r2SCAN predicts that Ca2 N3 Nb1 [#36] (300 K) has a κ$_L$ of 17 W m⁻¹ K⁻¹, an isotopically pure κ$_{ph}$ of 17 W m⁻¹ K⁻¹, a lattice thermal conductivity including grain-boundary scattering (100 nm grains) of 9.4 W m⁻¹ K⁻¹, a phononic thermal diffusivity of 8.4 mm²/s, a C$_V$/V of 1.97 MJ/(m³ K) and a heat-capacity-weighted relative anharmonic linewidth (% of phonon frequency) of 1.2.